Relaxed structures from a DFT study of N on Te's site in Bi3SbTe6 (R-3m)

They can include metastable forms and reference structures, such as a clean host or a free molecule. Learned potentials proposed many of the starting structures, and made any amorphous part.

A periodic cell (Bi18NSb6Te35, charge -5), relaxed in r2SCAN+rVV10 with forces of up to 0.15 eV/Å left:
60
Lattice="-4.3691 -2.5225 -10.4233 8.7383 5.045 -10.4233 0 -15.1351 0" pbc="T T T"
Te 4.361 -5.097 -20.824
Bi 4.376 1.688 -19.919
Sb 4.345 -7.68 -18.784
Te 2.247 -6.4 -17.091
Te 4.349 -10.073 -16.989
Te 4.336 -2.516 -17.035
Te 2.097 1.105 -17.023
Te 0.001 -12.688 -14.159
Te 6.485 -8.798 -14.217
Te 0.022 -5.095 -14.222
Te 4.417 2.496 -14.184
Te 2.21 -8.818 -14.114
Te 4.345 -5.165 -14.137
Te 2.154 -1.253 -14.14
Te 6.604 -1.321 -14.091
Bi 2.144 -3.8 -12.455
Bi -2.388 -3.667 -12.521
Bi 6.851 3.892 -12.46
Bi -2.194 -11.466 -12.412
Bi 2.247 -11.365 -12.449
Sb 4.329 -7.585 -12.399
Bi 6.59 -3.908 -12.402
Sb 0.055 -0.021 -12.438
Bi -0.106 -7.52 -12.348
Bi 4.498 0.046 -12.337
Te -2.2 -13.982 -10.377
Te -0.004 -10.119 -10.382
Te 4.4 -10.125 -10.37
Te 6.58 -6.438 -10.383
Te -2.24 -6.264 -10.449
Te 2.188 -6.338 -10.429
Te 4.361 -2.58 -10.389
Te -0.055 -2.532 -10.387
Te 2.163 1.231 -10.421
Te 6.592 1.263 -10.393
Bi 2.138 -1.261 -8.379
Bi -0.02 -12.69 -8.34
Bi 6.642 -9.065 -8.322
Bi -2.293 -8.765 -8.335
Bi 2.21 -8.826 -8.345
Bi 4.379 -5.148 -8.344
Sb -0.115 -5.017 -8.277
Bi -2.305 -1.452 -8.29
Bi 6.636 -1.232 -8.329
Sb 4.447 2.516 -8.316
Te -2.249 -11.383 -6.69
Te 2.208 -11.369 -6.668
Te 2.164 -3.835 -6.687
Te 4.407 0.014 -6.654
Te -0.059 -7.511 -6.647
Te -2.16 -3.93 -6.581
Te 4.226 -7.54 -6.482
Te 0.132 0.043 -6.489
Te 2.295 1.314 -3.867
Te 0.022 -2.69 -3.837
Te 0.01 -10.184 -3.731
Te 2.099 -6.335 -3.699
Sb 0.032 -5.092 -1.963
Bi 0.053 -13.019 -1.944
N 0.062 -0.099 -1.256

A periodic cell (Bi18NSb6Te35, charge -4, atomic moments summing to 0.7 μB), relaxed in r2SCAN+rVV10 with forces of up to 0.12 eV/Å left:
60
Lattice="-4.3691 -2.5225 -10.4233 8.7383 5.045 -10.4233 0 -15.1351 0" pbc="T T T"
Te 4.364 -5.097 -20.822
Bi 4.37 1.578 -19.79
Sb 4.352 -7.621 -18.801
Te 2.236 -6.377 -17.094
Te 2.181 1.098 -17.104
Te 4.337 -2.535 -16.988
Te 4.356 -10.012 -16.925
Te 6.506 -8.797 -14.193
Te 0.004 -5.09 -14.224
Te 2.139 -1.25 -14.155
Te 4.405 2.499 -14.206
Te 0.03 -12.687 -14.149
Te 2.211 -8.797 -14.108
Te 4.341 -5.158 -14.139
Te 6.608 -1.327 -14.122
Bi 2.124 -3.79 -12.451
Bi -2.419 -3.71 -12.5
Bi 6.829 3.852 -12.459
Bi -2.203 -11.476 -12.409
Bi 2.263 -11.349 -12.437
Sb 4.345 -7.571 -12.419
Bi -0.111 -7.505 -12.364
Bi 6.598 -3.916 -12.41
Sb 0.048 -0.015 -12.448
Bi 4.49 0.052 -12.379
Te -2.19 -13.966 -10.361
Te 0.004 -10.113 -10.383
Te 4.458 -10.115 -10.367
Te 6.573 -6.412 -10.364
Te -2.265 -6.262 -10.443
Te 2.178 -6.331 -10.424
Te 4.358 -2.563 -10.396
Te -0.103 -2.535 -10.394
Te 2.177 1.232 -10.433
Te 6.611 1.267 -10.421
Bi 0.002 -12.666 -8.36
Bi 2.2 -8.834 -8.358
Bi 4.368 -5.116 -8.37
Sb -0.105 -5.036 -8.362
Bi 2.147 -1.272 -8.394
Sb 4.46 2.524 -8.399
Bi -2.296 -8.769 -8.31
Bi 6.629 -1.227 -8.303
Bi 6.659 -8.962 -8.236
Bi -2.311 -1.367 -8.209
Te -2.233 -11.377 -6.687
Te 2.263 -11.381 -6.685
Te -0.035 -7.52 -6.657
Te 2.126 -3.84 -6.709
Te 4.386 0.03 -6.671
Te -2.197 -3.929 -6.649
Te 4.267 -7.548 -6.509
Te 0.097 0.028 -6.523
Te -0.014 -2.71 -3.874
Te 2.266 1.305 -3.82
Te 0.017 -10.249 -3.69
Te 2.113 -6.35 -3.719
Sb 0.026 -5.097 -2.025
Bi 0.043 -13.096 -1.854
N 0.037 -0.186 -1.147

A periodic cell (Bi18NSb6Te35, charge -1), relaxed in r2SCAN+rVV10 with forces of up to 0.12 eV/Å left:
60
Lattice="-4.3691 -2.5225 -10.4233 8.7383 5.045 -10.4233 0 -15.1351 0" pbc="T T T"
Te 4.356 -5.073 -20.821
Sb 4.371 -7.523 -18.913
Bi 4.378 -0.006 -18.795
Te 4.414 -10.056 -17.09
Te 2.243 -6.356 -17.111
Te 2.126 1.198 -17.098
Te 4.352 -2.535 -17.008
Te 0.003 -12.678 -14.171
Te 2.265 -8.825 -14.213
Te 6.56 -8.83 -14.197
Te -0.015 -5.063 -14.179
Te 6.556 -1.25 -14.229
Te 4.417 2.503 -14.22
Te 4.251 -5.06 -14.076
Te 2.082 -1.292 -14.103
Sb 0.021 -15.061 -12.565
Bi 0.004 -7.6 -12.52
Sb 4.413 -7.501 -12.536
Bi 6.517 -3.792 -12.488
Bi 4.374 0.007 -12.461
Bi 6.619 3.774 -12.46
Bi -2.239 -11.337 -12.427
Bi 2.267 -11.343 -12.43
Bi -1.825 -3.727 -12.086
Bi 1.819 -3.734 -12.072
N -0.003 -3.329 -10.675
Te -2.238 -6.429 -10.468
Te 2.245 -6.431 -10.47
Te -2.196 -13.848 -10.417
Te 2.195 -13.845 -10.427
Te -0.001 -10.126 -10.404
Te 4.38 -10.105 -10.391
Te 6.563 -6.332 -10.439
Te -4.338 -2.519 -10.369
Te 4.35 -2.53 -10.388
Te 6.548 1.24 -10.437
Sb -0.014 -4.726 -9.098
Sb 4.347 -12.57 -8.49
Bi 6.533 -8.848 -8.361
Bi 4.354 -5.051 -8.391
Bi 6.558 -1.274 -8.372
Bi -2.207 -16.368 -8.312
Bi -0.023 -12.633 -8.347
Bi -2.144 -8.822 -8.278
Bi 2.106 -8.831 -8.277
Bi 2.214 -1.222 -8.315
Te -2.026 -3.828 -6.839
Te 2.048 -3.817 -6.843
Te -2.261 -11.419 -6.653
Te -0.011 -7.453 -6.697
Te 4.344 0.043 -6.669
Te 2.245 -11.424 -6.65
Te 4.361 -7.577 -6.59
Te 0.017 -0.015 -6.546
Te -0.017 -10.105 -3.81
Te 2.104 -6.307 -3.793
Te 0.111 -2.549 -3.658
Te 2.293 1.241 -3.695
Sb -0.014 -4.99 -2.124
Bi 0.037 -12.591 -2.046

A periodic cell (Bi18NSb6Te35, charge +1), relaxed in r2SCAN+rVV10 with forces of up to 0.12 eV/Å left:
60
Lattice="-4.3691 -2.5225 -10.4233 8.7383 5.045 -10.4233 0 -15.1351 0" pbc="T T T"
Te 4.342 -5.048 -20.789
Sb 4.363 -7.528 -18.855
Bi 4.344 -0.03 -18.782
Te 4.362 -10.071 -17.058
Te 2.267 -6.373 -17.093
Te 2.067 1.161 -17.104
Te 4.313 -2.551 -17.03
Te 0.13 -5.148 -14.358
Te -0.032 -12.543 -14.242
Te 4.384 2.476 -14.183
Te 2.238 -8.814 -14.128
Te 6.469 -8.816 -14.147
Te 4.418 -5.193 -14.132
Te 6.594 -1.195 -14.11
Te 1.797 -1.451 -13.962
Bi -1.541 -3.403 -12.677
Bi -2.167 -11.356 -12.488
Bi 2.165 -11.407 -12.492
Bi 6.643 3.764 -12.461
Sb -0.155 -15.127 -12.357
Bi -0.009 -7.591 -12.416
Sb 4.383 -7.605 -12.422
Bi 2.245 -3.971 -12.355
Bi 6.559 -3.762 -12.44
Bi 4.354 -0.009 -12.364
N 0.495 -2.094 -12.339
Te -2.246 -13.903 -10.368
Te -0.002 -10.082 -10.41
Te 4.356 -10.146 -10.378
Te 2.157 -6.343 -10.372
Te 6.544 -6.31 -10.388
Te -2.155 -6.224 -10.398
Te -4.299 -2.532 -10.397
Te 4.293 -2.547 -10.394
Te 2.093 1.193 -10.421
Te 6.517 1.241 -10.411
Bi 6.562 -8.889 -8.45
Bi -2.22 -8.767 -8.462
Sb 4.316 -12.617 -8.447
Bi 2.238 -8.867 -8.374
Bi 6.552 -1.31 -8.382
Bi -0.039 -12.629 -8.327
Bi 4.344 -5.08 -8.308
Bi 2.147 -1.26 -8.27
Bi -2.266 -16.397 -8.22
Sb -0.055 -5.081 -8.202
Te 2.217 -11.363 -6.67
Te -2.246 -11.347 -6.695
Te 4.28 0.015 -6.669
Te 4.397 -7.576 -6.615
Te -0.019 -7.462 -6.641
Te -0.026 -15.111 -6.518
Te -2.19 -3.843 -6.535
Te 2.152 -3.82 -6.544
Te 2.115 -13.67 -3.903
Te -0.027 -10.076 -3.773
Te 2.118 -6.27 -3.717
Te 0.186 -2.477 -3.644
Bi -0.074 -12.592 -1.993
Sb 0.08 -4.932 -2.021

A periodic cell (Bi18NSb6Te35, charge -3), relaxed in r2SCAN+rVV10 with forces of up to 0.11 eV/Å left:
60
Lattice="-4.3691 -2.5225 -10.4233 8.7383 5.045 -10.4233 0 -15.1351 0" pbc="T T T"
Te 4.383 2.473 -20.807
Sb 4.394 -7.617 -18.875
Bi 4.303 -0.028 -18.749
Te 2.248 -6.364 -17.151
Te 2.025 -13.927 -17.119
Te 4.359 -10.069 -17.118
Te 4.309 -2.587 -17.058
Te 2.186 -1.228 -14.368
Te -0.007 -12.585 -14.251
Te 4.337 -12.584 -14.237
Te 6.475 -8.813 -14.169
Te 4.43 -5.141 -14.209
Te 6.621 -1.268 -14.188
Te 2.197 -8.743 -14.137
Te -0.13 -4.937 -14.111
Bi 2.231 -3.738 -12.657
Sb 0.059 -0.222 -12.617
Bi -2.163 -11.378 -12.481
Bi 2.147 -11.354 -12.49
Bi 4.398 0.023 -12.496
Bi 6.618 3.759 -12.527
Sb 4.339 -7.584 -12.382
Bi -0.04 -7.477 -12.427
Bi 6.604 -3.792 -12.439
Bi -1.028 -3.059 -11.718
Te -2.132 -13.976 -10.475
Te 4.341 -10.076 -10.45
Te 2.141 -6.217 -10.474
Te 4.317 -2.533 -10.488
Te 2.14 1.215 -10.499
Te 6.523 1.248 -10.456
Te -0.028 -10.084 -10.426
Te 6.527 -6.331 -10.427
Te -2.227 -6.238 -10.391
N -0.263 -2.752 -9.392
Bi 1.669 -1.555 -8.666
Sb -0.163 -4.666 -8.451
Sb 4.261 2.418 -8.469
Bi -0.041 -12.656 -8.43
Bi 6.578 -8.874 -8.431
Bi 2.142 -8.777 -8.358
Bi -2.157 -8.724 -8.402
Bi 4.329 -5.067 -8.404
Bi -2.093 -1.47 -8.371
Bi 6.474 -1.296 -8.435
Te 4.171 -0.044 -6.86
Te -2.247 -11.419 -6.735
Te 2.209 -11.392 -6.733
Te 2.124 -3.77 -6.666
Te -0.024 -7.566 -6.618
Te 4.35 -7.536 -6.64
Te -0.011 -0.036 -6.632
Te -2.266 -3.865 -6.504
Te 0.014 -10.15 -3.791
Te 2.11 -6.258 -3.756
Te 0.059 -2.557 -3.722
Te 2.194 1.153 -3.709
Sb 0.026 -4.94 -2.102
Bi 0.019 -12.645 -2.023
Te 0.002 -7.603 -0.002

A periodic cell (Bi18NSb6Te35, charge -2, atomic moments summing to 0.6 μB), relaxed in r2SCAN+rVV10 with forces of up to 0.12 eV/Å left:
60
Lattice="-4.3691 -2.5225 -10.4233 8.7383 5.045 -10.4233 0 -15.1351 0" pbc="T T T"
Sb 4.372 -7.592 -18.87
Bi 4.315 -0.025 -18.759
Te 2.047 -13.938 -17.123
Te 4.384 -10.057 -17.12
Te 2.234 -6.358 -17.144
Te 4.305 -2.566 -17.051
Te 2.159 -1.229 -14.339
Te -0.01 -12.681 -14.195
Te 4.348 -12.58 -14.239
Te 2.202 -8.775 -14.154
Te 6.481 -8.803 -14.181
Te 4.386 -5.118 -14.2
Te 6.62 -1.258 -14.196
Te -0.127 -4.965 -14.11
Bi 2.219 -3.773 -12.622
Sb 0.023 -0.053 -12.635
Bi 4.389 0.024 -12.512
Bi 6.633 3.763 -12.544
Bi -2.216 -11.367 -12.426
Bi 2.2 -11.335 -12.441
Sb 4.342 -7.595 -12.38
Bi -0.027 -7.5 -12.445
Bi 6.602 -3.78 -12.44
Bi -1.253 -3.236 -11.668
Te -2.155 -13.948 -10.463
Te 4.36 -10.075 -10.457
Te 2.152 -6.244 -10.466
Te 4.323 -2.538 -10.481
Te 2.148 1.224 -10.492
Te 6.53 1.251 -10.46
Te -0.031 -10.094 -10.417
Te 6.528 -6.332 -10.428
Te -2.187 -6.21 -10.418
Te -4.317 -2.565 -10.414
N -0.272 -2.775 -9.477
Bi 1.682 -1.554 -8.694
Sb -0.14 -4.677 -8.463
Sb 4.278 2.418 -8.462
Bi -0.028 -12.657 -8.427
Bi 2.138 -8.802 -8.359
Bi 6.587 -8.846 -8.394
Bi -2.151 -8.742 -8.359
Bi 4.332 -5.056 -8.415
Bi -2.076 -1.463 -8.374
Bi 6.465 -1.277 -8.425
Te 4.157 -0.05 -6.867
Te -2.249 -11.403 -6.728
Te 2.209 -11.41 -6.719
Te 2.124 -3.763 -6.683
Te 4.36 -7.56 -6.643
Te -0.013 -7.544 -6.631
Te 0.002 -0.047 -6.641
Te -2.245 -3.856 -6.519
Te 0 -10.13 -3.801
Te 2.124 -6.277 -3.763
Te 0.095 -2.537 -3.723
Te 2.218 1.17 -3.696
Sb 0.03 -4.936 -2.133
Bi 0.021 -12.637 -2.044
Te 0.003 -7.586 -0.011

A periodic cell (Bi18NSb6Te35, atomic moments summing to 0.5 μB), relaxed in r2SCAN+rVV10 with forces of up to 0.11 eV/Å left:
60
Lattice="-4.3691 -2.5225 -10.4233 8.7383 5.045 -10.4233 0 -15.1351 0" pbc="T T T"
Te 4.342 -5.061 -20.787
Sb 4.359 -7.568 -18.823
Bi 4.34 -0.03 -18.799
Te 4.405 -10.108 -17.111
Te 2.255 -6.374 -17.079
Te 2.067 1.162 -17.106
Te 4.313 -2.543 -17.034
Te 0.125 -5.13 -14.323
Te -0.029 -12.536 -14.24
Te 4.373 2.473 -14.186
Te 2.249 -8.815 -14.145
Te 6.458 -8.819 -14.145
Te 4.433 -5.187 -14.135
Te 6.585 -1.195 -14.112
Te 1.815 -1.435 -13.98
Bi -1.498 -3.372 -12.583
Bi -2.17 -11.354 -12.489
Bi 2.169 -11.403 -12.489
Bi 6.637 3.76 -12.455
Bi 0 -7.593 -12.432
Sb 4.376 -7.606 -12.409
Bi 2.257 -3.962 -12.353
Bi 6.565 -3.754 -12.433
Bi 4.33 -0.019 -12.376
Sb -0.141 -15.122 -12.335
N 0.535 -2.074 -12.315
Te -2.246 -13.906 -10.367
Te -0.005 -10.089 -10.405
Te 4.346 -10.135 -10.383
Te 2.151 -6.337 -10.37
Te 6.534 -6.308 -10.383
Te -2.157 -6.237 -10.395
Te -4.319 -2.526 -10.398
Te 4.297 -2.543 -10.39
Te 2.097 1.198 -10.418
Te 6.513 1.24 -10.406
Sb 4.311 -12.628 -8.435
Bi 2.216 -8.861 -8.352
Bi 6.58 -8.88 -8.441
Bi -2.208 -8.759 -8.448
Bi 6.546 -1.311 -8.379
Bi -0.045 -12.64 -8.327
Bi 4.331 -5.082 -8.305
Sb -0.07 -4.954 -8.274
Bi -2.119 -1.354 -8.326
Bi 2.056 -1.31 -8.292
Te -2.249 -11.371 -6.687
Te 2.215 -11.373 -6.661
Te -0.03 -7.44 -6.679
Te 4.264 0.009 -6.698
Te 4.377 -7.568 -6.604
Te -2.185 -3.837 -6.551
Te -0.031 -15.132 -6.514
Te 2.124 -3.813 -6.545
Te 2.126 -13.675 -3.863
Te -0.029 -10.066 -3.787
Te 2.11 -6.266 -3.717
Te 0.184 -2.482 -3.616
Bi -0.075 -12.584 -2.006
Sb 0.067 -4.938 -2.005

A periodic cell (Bi18NSb6Te35, charge -5), relaxed in r2SCAN+rVV10 with forces of up to 0.15 eV/Å left:
60
Lattice="-4.3691 -2.5225 -10.4233 8.7383 5.045 -10.4233 0 -15.1351 0" pbc="T T T"
Te 4.373 -12.582 -20.829
Te 4.365 -5.011 -20.814
Sb 4.382 -7.683 -18.787
Bi 4.416 0.077 -18.729
Te 4.418 -10.057 -17.161
Te 2.151 -13.832 -17.064
Te 2.249 -6.326 -17.098
Te 4.393 -2.53 -17.031
Te 2.221 -1.204 -14.266
Te -0.017 -12.6 -14.185
Te 4.383 -12.578 -14.205
Te 0.011 -5.054 -14.247
Te 2.207 -8.778 -14.118
Te 6.437 -8.756 -14.09
Te 4.281 -5.041 -14.052
Te 6.613 -1.203 -14.137
Bi 2.168 -11.393 -12.469
Sb 0.005 -0.378 -12.473
Bi -2.164 -11.486 -12.351
Bi -0.017 -7.58 -12.402
Sb 4.297 -7.48 -12.353
Bi 6.502 -3.72 -12.38
Bi -1.948 -3.6 -12.445
Bi 1.892 -3.541 -12.353
Bi 4.394 0.071 -12.437
Bi 6.626 -11.259 -12.335
N -0.04 -2.358 -11.663
Te -2.163 -13.957 -10.412
Te 0.001 -10.1 -10.399
Te 4.33 -10.074 -10.382
Te -2.179 -6.263 -10.362
Te 6.52 -6.279 -10.398
Te 2.128 -6.233 -10.385
Te 4.286 -2.469 -10.361
Te 6.547 1.279 -10.395
Te 2.175 1.217 -10.341
Bi -0.748 -2.131 -9.458
Sb -0.128 -4.821 -8.357
Sb 4.352 2.485 -8.405
Bi -0.032 -12.747 -8.261
Bi -2.156 -8.813 -8.331
Bi 2.139 -8.789 -8.317
Bi 6.601 -8.773 -8.332
Bi 4.3 -5.022 -8.33
Bi 6.528 -1.236 -8.341
Bi 1.939 -1.274 -8.223
Te 2.247 -11.356 -6.679
Te -2.278 -11.433 -6.648
Te 4.335 -7.526 -6.594
Te -2.185 -3.738 -6.623
Te 4.486 0.156 -6.575
Te -0.097 -15.106 -6.46
Te -0.02 -7.666 -6.533
Te 2.097 -3.828 -6.549
Te 2.171 -13.799 -3.855
Te -0.041 -10.077 -3.743
Te 2.108 -6.295 -3.678
Te 0.031 -2.516 -3.667
Bi -0.014 -12.559 -1.997
Sb 0.048 -5.002 -1.986

A periodic cell (Bi18NSb6Te35, charge -4, atomic moments summing to 0.6 μB), relaxed in r2SCAN+rVV10 with forces of up to 0.13 eV/Å left:
60
Lattice="-4.3691 -2.5225 -10.4233 8.7383 5.045 -10.4233 0 -15.1351 0" pbc="T T T"
Te 4.371 -5.01 -20.819
Sb 4.377 -7.681 -18.76
Bi 4.414 0.07 -18.777
Te 2.137 -13.855 -17.083
Te 4.4 -10.045 -17.12
Te 2.261 -6.321 -17.1
Te 4.4 -2.499 -17.04
Te -0.013 -12.626 -14.185
Te 4.38 -12.584 -14.204
Te 0.021 -5.04 -14.234
Te 2.193 -1.226 -14.223
Te 2.205 -8.782 -14.116
Te 6.432 -8.751 -14.115
Te 6.629 -1.19 -14.13
Te 4.236 -5.015 -14.029
Bi 2.165 -11.403 -12.47
Bi -1.995 -3.606 -12.465
Bi -2.156 -11.498 -12.37
Bi 6.638 -11.263 -12.364
Bi -0.012 -7.576 -12.412
Sb 4.292 -7.476 -12.365
Bi 6.497 -3.73 -12.396
Sb -0.057 -0.386 -12.446
Bi 4.392 0.064 -12.439
Bi 1.837 -3.528 -12.283
N -0.121 -2.346 -11.568
Te -4.328 -17.613 -10.418
Te -2.172 -13.976 -10.416
Te -0.004 -10.104 -10.399
Te 4.34 -10.085 -10.388
Te 2.136 -6.25 -10.367
Te 6.528 -6.281 -10.4
Te -2.143 -6.217 -10.363
Te 4.306 -2.476 -10.357
Te 2.152 1.184 -10.356
Te 6.549 1.29 -10.4
Bi -0.812 -2.052 -9.346
Bi 6.556 -1.237 -8.365
Sb 4.346 2.509 -8.42
Bi -0.035 -12.729 -8.319
Bi -2.165 -8.81 -8.349
Bi 2.147 -8.797 -8.34
Bi 6.607 -8.776 -8.323
Bi 4.334 -5.044 -8.342
Sb -0.047 -4.817 -8.266
Bi 2.055 -1.295 -8.169
Te -2.269 -11.411 -6.652
Te 2.231 -11.376 -6.692
Te -2.17 -3.685 -6.668
Te -0.013 -7.622 -6.556
Te 4.349 -7.548 -6.601
Te 4.471 0.143 -6.589
Te -0.108 -15.161 -6.544
Te 2.146 -3.833 -6.492
Te 2.135 -13.822 -3.885
Te -0.041 -10.07 -3.761
Te 2.118 -6.305 -3.671
Te 0.021 -2.538 -3.694
Bi -0.023 -12.563 -2.028
Sb 0.063 -5.004 -1.974

A periodic cell (Bi36NSb12Te71, charge -1), relaxed in r2SCAN+rVV10:
120
Lattice="-4.3691 -12.6126 10.4233 -13.1074 2.5225 10.4233 -13.1074 -2.5225 -10.4233" pbc="T T T"
Te -15.307 -3.787 -6.699
Te -15.319 -6.167 -3.723
Te -10.883 -6.175 -3.716
Te -17.373 -2.608 -3.721
Te -8.837 -2.608 -3.717
N -13.106 -2.518 -2.834
Bi -13.104 -4.631 -2.07
Bi -14.937 -1.459 -2.073
Bi -11.277 -1.462 -2.071
Bi -15.265 -8.754 -2.038
Sb -17.456 -5.032 -2.035
Sb -8.756 -5.031 -2.03
Bi -19.583 -1.273 -2.033
Bi -6.627 -1.283 -2.027
Te -15.274 -11.319 -0.039
Te -17.472 -7.574 0.014
Te -8.732 -7.559 0.029
Te -13.1 -7.486 -0.001
Te -24.017 -3.774 -0.01
Te -19.663 -3.767 0.023
Te -6.54 -3.766 0.038
Te -17.403 -0.023 0.004
Te -8.803 -0.033 0.015
Te -4.395 -0.013 -0.019
Te -15.324 -3.796 0.088
Te -10.884 -3.793 0.095
Bi -19.671 -13.867 2.009
Bi -15.259 -13.843 2.002
Bi -21.851 -10.111 2.023
Sb -17.473 -10.084 2.008
Bi -13.089 -10.06 1.985
Bi -24.031 -6.288 2.032
Bi -19.648 -6.294 2.042
Bi -26.202 -2.507 2.018
Sb -21.835 -2.503 2.014
Sb -4.361 -2.511 2.02
Bi -15.293 -6.315 2.062
Bi -10.916 -6.31 2.067
Bi -6.557 -6.285 2.054
Bi -17.487 -2.506 2.067
Sb -13.105 -2.512 2.064
Bi -8.718 -2.512 2.077
Te -17.472 -12.577 3.701
Te -13.095 -12.597 3.747
Te -24.074 -8.852 3.726
Te -19.604 -8.874 3.723
Te -15.346 -8.894 3.734
Te -10.869 -8.882 3.744
Te -6.608 -8.854 3.746
Te -21.847 -4.957 3.733
Te -4.353 -4.958 3.745
Te -23.991 -1.252 3.714
Te -19.741 -1.262 3.741
Te -21.844 -12.622 3.763
Te -26.2 -5.018 3.786
Te -17.485 -5.043 3.81
Te -13.112 -4.984 3.77
Te -8.726 -5.044 3.822
Te -15.243 -1.284 3.776
Te -10.97 -1.285 3.778
Te -6.462 -1.274 3.756
Te -4.346 -7.534 6.636
Te -17.515 0.001 6.646
Te -8.695 0.006 6.64
Te -19.534 -11.377 6.703
Te -15.421 -11.386 6.707
Te -24.046 -11.318 6.7
Te -10.904 -11.335 6.707
Te -6.623 -11.31 6.696
Te -26.194 -7.597 6.7
Te -21.847 -7.567 6.661
Te -17.478 -7.641 6.71
Te -13.125 -7.599 6.652
Te -8.738 -7.642 6.701
Te -15.238 -3.752 6.716
Te -19.728 -3.747 6.71
Te -10.972 -3.75 6.708
Te -6.478 -3.738 6.696
Te -13.1 -0.068 6.7
Sb -26.186 -10.075 8.418
Bi -21.791 -10.122 8.393
Sb -17.48 -10.11 8.396
Bi -13.168 -10.144 8.4
Sb -8.76 -10.105 8.419
Bi -4.356 -10.061 8.374
Bi -19.681 -6.316 8.408
Bi -15.285 -6.323 8.409
Bi -10.94 -6.327 8.389
Bi -6.534 -6.308 8.391
Bi -24.03 -6.241 8.394
Bi -17.485 -2.503 8.408
Sb -13.104 -2.521 8.424
Bi -8.723 -2.502 8.399
Bi -15.313 1.257 8.383
Bi -10.888 1.264 8.381
Te -26.178 -12.606 10.39
Te -23.997 -8.804 10.399
Te -10.948 -8.841 10.415
Te -6.559 -8.828 10.4
Te -17.473 -5.038 10.443
Te -13.103 -5.039 10.429
Te -8.737 -5.042 10.419
Te -15.291 -1.254 10.42
Te -17.473 -12.568 10.518
Te -19.657 -8.821 10.453
Te -15.286 -8.826 10.455
Bi -10.947 -11.364 12.417
Bi -23.999 -11.338 12.412
Sb -21.83 -7.55 12.431
Sb -13.106 -7.56 12.431
Bi -19.667 -11.331 12.495
Bi -15.281 -11.334 12.497
Bi -17.47 -7.574 12.479
Bi -15.276 -3.763 12.46
Te -17.471 -10.071 14.248
Te -21.868 -10.004 14.171
Te -13.077 -9.998 14.172
Te -15.218 -6.322 14.162
Te -15.206 -8.779 17.115
Te -17.472 -10.083 20.81

A periodic cell (Bi18NSb6Te35, charge -1), relaxed in HSE06:
60
Lattice="-4.3691 -2.5225 -10.4233 8.7383 5.045 -10.4233 0 -15.1351 0" pbc="T T T"
Sb 4.363 -7.572 -18.852
Bi 4.374 -0.019 -18.834
Te 4.394 -10.028 -17.167
Te 2.134 1.23 -17.176
Te 2.235 -6.358 -17.123
Te 4.386 -2.533 -17.091
Te 0.076 -12.706 -14.161
Te 2.312 -8.852 -14.173
Te 6.443 -8.847 -14.161
Te 4.377 -5.08 -14.173
Te 0.018 -5.049 -14.211
Te 2.149 -1.149 -14.163
Te 6.597 -1.142 -14.175
N 4.377 2.528 -13.225
Bi 2.547 -11.557 -12.508
Bi -2.131 -11.365 -12.476
Bi 0.073 -7.585 -12.494
Sb 4.391 -7.551 -12.513
Bi -2.204 -3.815 -12.483
Bi 2.199 -3.73 -12.476
Bi 6.578 -3.714 -12.494
Sb 0.002 -0.002 -12.517
Bi 4.376 0.417 -12.507
Bi 6.208 3.58 -12.488
Te -2.158 -6.323 -10.455
Te 6.554 -6.276 -10.453
Te 8.688 5.013 -10.465
Te -2.213 -13.87 -10.449
Te -4.35 -10.108 -10.443
Te 0.041 -10.124 -10.439
Te 4.364 -10.043 -10.374
Te 2.18 -6.282 -10.443
Te -0.01 -2.552 -10.447
Te 4.363 -2.47 -10.441
Te 2.135 1.231 -10.365
Te 6.595 1.23 -10.371
Bi -2.22 -1.284 -8.463
Bi -0.038 -12.631 -8.385
Bi -2.179 -8.857 -8.437
Bi 2.161 -8.807 -8.376
Bi 6.541 -8.817 -8.411
Sb -0.006 -5.05 -8.428
Bi 4.349 -5.029 -8.439
Bi 2.15 -1.287 -8.384
Bi 6.564 -1.295 -8.374
Sb 4.336 2.503 -8.381
Te -2.255 -11.377 -6.701
Te 2.22 -11.375 -6.697
Te -0.017 -7.499 -6.698
Te 4.369 -7.549 -6.665
Te -2.119 -3.797 -6.744
Te 2.129 -3.836 -6.701
Te -0.045 -0.025 -6.664
Te 4.369 0.04 -6.7
Te 0.008 -10.078 -3.787
Te 2.159 -6.283 -3.75
Te -0.066 -2.614 -3.738
Te 2.217 1.281 -3.742
Bi -0.038 -12.617 -2.059
Sb 0.025 -5.037 -2.088
